Simulation summary

Calculations on the (10-10) surface of Y2HfN3 (P-3m1) (8.6 Å film) with BEEF-vdW yield a density of states within about 0.2 eV of the Fermi energy of 0.317 states/eV per atom. Calculations on a Br substitutional on Cl (Br_Cl) (site 1 of 2) in RbICl6 (C2/m) (1-in-24 replacement) with LDA (remark: doubtful: the cells may differ in a second way, such as a distortion that only some of them made, so their differences needn't come from the stated change) yield a calculated maximum gap around the Fermi energy of 1.875 eV and a calculated HOMO-LUMO gap of 1.875 eV. With PBEsol, we obtain for a Se substitutional on Te (Se_Te) in Ag2Pd5Te (I4mm) (1-in-4 replacement) a substitutional energy of 0.60 eV. With HSE06, we obtain for a neutral vacancy on the Zn sublattice (V_Zn) (next to 4 Te) in Zn2Hg3SeTe4 (Imm2) (cell size N_atoms = 30) a calculated maximum gap around the Fermi energy of 0.570 eV and a calculated HOMO-LUMO gap of 0.000 eV. With WC, we obtain for In4Pt (101) (P4/nbm) (8.5 Å thick) a WF of 4.22 eV. Calculations on W substituting for Hf (site 1 of 2) in CaHf3Pd12 (P4/mmm) (1 in 6) with PBEsol yield a density of states within about 0.4 eV of the Fermi energy of 0.314 states/eV per atom. With r2SCAN, we obtain for a Ge substitutional on Mn (Ge_Mn) (site 1 of 2) in CrMn4Se8 (R-3m) (1-in-8 replacement) a lattice parameter a of 7.333 Å, a unit-cell parameter c of 18.21 Å, an average distance from the impurity site to the 6 nearest atoms of 2.674 Å and an atomic volume change ΔΩ/Ω0 of 1.296 %. Calculations on Sc3AsSe (P21/m) with SG4 yield a density of states within about 0.4 eV of the Fermi energy of 0.750 states/eV per atom. With r2SCAN+SOC, we obtain for a B substitutional on N (B_N) (next to 1 Mo and 5 Sc) in MoSc3N4 (P2/c) (1-in-16 replacement) a density of states within about 0.4 eV of the Fermi energy of 0.209 states/eV per atom. Calculations on Au8CdInSb6 (Immm) with r2SCAN (remark: doubtful: the k-mesh, or the interpolation on it, may be too coarse) yield a lattice parameter a of 7.867 Å, a unit-cell parameter b of 8.184 Å and a unit-cell parameter c of 11.40 Å. Calculations on Na2Li2HfO4 (C2/m) with r2SCAN yield a lattice parameter a of 10.90 Å, a unit-cell parameter b of 3.188 Å, a unit-cell parameter c of 7.738 Å, a ρ of 4.732 g cm⁻³, a mean NN distance of 2.039 Å and a ∠(a, c) of the conventional cell of 127.9 deg. With r2SCAN, we obtain for Ti3Ni3PtBi4 (Cm) a cell volume per atom of 20.4 Å³/atom. Calculations on Mg4Ba4AsP3O2 (Amm2) with HSE06 yield a cell volume per atom of 22.6 Å³/atom. With SevenNet-l3i5 (machine-learned potential), we obtain for a neutral Ru-on-Sc antisite defect (Ru_Sc) (4-fold site) in ZnRuSc4 (P4/mmm) (24-atom cell, μi = μi(pure element)) an E_f of 0.32 eV. With SevenNet-0+D3(BJ) (machine-learned potential), we obtain for zinc metastannate (C2) a cell volume per atom of 17.0 Å³/atom. Calculations on a Be substitutional on Ge (Be_Ge) (site 2 of 2) in germanium nitride (P31c) (1-in-12 replacement) with HSE06 (remark: doubtful: the moment doesn't fit the electron count, so bands are partly filled on this k-mesh) yield a calculated maximum gap around the Fermi energy of 2.457 eV, a calculated HOMO-LUMO gap of 0.000 eV, a net spin magnetization integrated over the cell of 1 Bohr magnetons and a maximum local spin moment of 0.565 Bohr magnetons.